{"compound": "HgCd2S2Se", "space_group": "Cmc21", "method": "SevenNet-l3i5 (machine-learned potential)", "bulk modulus [GPa]": 50}
{"compound": "ZnCu2SiSSe3", "space_group": "Cm", "method": "r²SCAN", "average electron effective mass [mₑ]": 0.15}
{"compound": "PtSnS2Se2", "system": "V_Se^{×} (next to 1 Pt and 2 Sn) in a sheet, 36-atom cell, from the pure elements", "method": "HSE", "formation enthalpy [eV]": 1.16}
{"compound": "HfSiC2", "space_group": "P63mc", "system": "Sn substituting for Si (site 2 of 2), 1 in 12", "method": "SevenNet-l3i5 (machine-learned potential)", "ΔE_sub [eV]": 1.40}
{"compound": "Pu2O3 (10-11) surface", "space_group": "P-3m1", "system": "8.5 Å film", "method": "r²SCAN", "remark": "doubtful: it includes the strain energy of another functional's geometry", "specific surface energy [J m-2]": 1.06}
{"compound": "Sn2NiCa2", "space_group": "C2/m", "method": "HSE", "density of electronic states g(E) within roughly 0.4 eV on either side of the Fermi level [states/eV per atom]": 0.403}
{"compound": "Ni4Ru (1 1 0) surface", "space_group": "I4/m", "system": "4.0 Å film", "method": "HSE", "theoretical bandgap [eV]": 0.00}
{"compound": "NaO3 (0 1 0) surface", "space_group": "Imm2", "system": "8.1 Å film", "method": "HSE", "density of electronic states g(E) within roughly 0.2 eV on either side of the Fermi level [states/eV per atom]": 0.222}
{"compound": "AlCuIrZr", "space_group": "F-43m", "system": "Al_Zr^{×}, 32-atom cell", "method": "GGA-PBEsol", "density of electronic states g(E) within roughly 0.4 eV on either side of the Fermi level [states/eV per atom]": 0.551}
{"compound": "PdNbGe", "space_group": "Pnma", "method": "PET-OMat-S (machine-learned potential)", "bulk modulus [GPa]": 175}
{"compound": "ordered Sr0.25Ca0.75Cu", "space_group": "P3m1", "system": "Ni_Cu (site 2 of 4), 1 in 16", "method": "HSE", "density of electronic states g(E) within roughly 0.4 eV on either side of the Fermi level [states/eV per atom]": 0.502}
{"compound": "ordered Nb2W2.5Mo0.5 (1 0 1) surface", "space_group": "P4/mmm", "system": "12.5 Å film", "method": "GGA-PBEsol", "specific surface energy [J m-2]": 3.71}
{"compound": "Hf2ZrTiS8", "space_group": "Pm", "system": "sheet, 2 layers", "method": "HSE06+D3", "ionisation energy [eV]": 6.82}
{"compound": "PtCo5Mn6", "space_group": "Immm", "system": "V_Co^{×} (site 2 of 3), 24-atom cell, from the pure elements", "method": "r²SCAN", "formation enthalpy [eV]": 2.47}
{"compound": "Al4InP3Sb2 (11-20) surface", "space_group": "R3m", "system": "4.1 Å film", "method": "WC", "remark": "doubtful: it includes the strain energy of another functional's geometry", "specific surface energy [J m-2]": 0.59}
{"compound": "GeBi₄Te₇", "space_group": "P-3m1", "system": "Ir-on-Bi substitution (site 2 of 2), substitution level 1/12", "method": "DFT-LDA", "remark": "doubtful: it includes the strain energy of another functional's geometry", "ΔE_sub [eV]": 0.86}